Calculated properties

| compound | case | functional | remark | log k (base 10, k in s⁻¹) for the surface reaction from the adsorbed state at 250 °C |
|---|---|---|---|---|
| clean Ru(0001) | reaction RuO4 → RuO4* (between the inhibitors) at a full inhibitor layer of butanal (bound by butanal → C4H7O* + ½ H2; 3.8 per nm²), 1.57 nm² surface unit cell, gas-phase pressure of 10 Pa | transition-state theory on optB88-vdW//r2SCAN+rVV10 | not checked against measurements; from a constrained structure, not a true saddle; the adsorbed precursor is ionized, so this holds only at about one per cell; the inhibitors move aside, over an unknown barrier; the top may be a constrained point on the way into the layer; with estimated vibrations | 5.7 |
| clean Mo(110) | reaction Mo(PhEt)2 → Mo(PhEt)* + PhEt* (Mo(PhEt)2 = bis(ethylbenzene)molybdenum) at a full inhibitor layer of butanal (bound by butanal → C4H7O* + ½ H2; 5.9 per nm²), 1.54 nm² surface unit cell, gas-phase pressure of 10 Pa | transition-state theory on rev-vdW-DF2//r2SCAN+rVV10 | not checked against measurements; a surface atom is drawn up, over an unknown barrier; from a constrained structure, not a true saddle; with estimated vibrations | -69.7 |